First-principles data

AM05 run on A15 V3Sn, Cr-on-Sn substitution (Cr_Sn), 1 in every 8 substituted finished: density of states within about 0.4 eV of the Fermi level = 1.269 states/eV per atom
r2SCAN meta-GGA run on Cs2AgVS4 (010) surface (space group Fddd), d_slab = 7.0 Å finished: ionization energy = 4.50 eV
HSE06 hybrid DFT run on Rb2ScSbTe4 (space group P2/m) finished: formation energy = -1.01 eV per atom
GW (G0W0@r2SCAN) run on Cs5Nb2S4Cl9 (space group Immm), Te substituting for Cl (site 2 of 3), 1 in 18 (remark: doubtful) finished: calculated widest gap near the Fermi level = 2.000 eV
HSE03 run on 4H-silver (11-20) surface, d_slab = 4.3 Å finished: calculated band gap = 0.00 eV; vs lab value: bulk Ag (phase not stated): band gap = 0 eV (a metal, no gap)
MS1 run on Y2RhCoC (space group P4/mmm) finished: density of states within about 0.4 eV of the Fermi level = 0.620 states/eV per atom
GGA-PBEsol run on Ti8CN3 (space group P-4m2), neutral N vacancy defect (Vac_N) (site 2 of 2), supercell of 24 atoms finished: density of states within about 0.4 eV of the Fermi level = 0.701 states/eV per atom
GGA-PBEsol run on AuSnSb (space group R3) finished: volume = 24.8 Å³ per atom
rev-vdW-DF2 run on CsPdO6I (11-20) surface (space group P312), d_slab = 10.3 Å finished: ionization energy = 5.91 eV
SevenNet-l3i5 (machine-learned potential) run on Ta2RuSi2 (space group C2/m) finished: volume = 15.3 Å³ per atom
HSE06 hybrid DFT run on Mg4ZrAg5 (110) surface (space group P4/mmm), d_slab = 4.5 Å finished: work function = 3.63 eV
HSE06 hybrid DFT run on barium azide (BaN6) (space group P21/m) finished: calculated widest gap near the Fermi level = 5.119 eV, calculated gap between filled and empty levels = 5.119 eV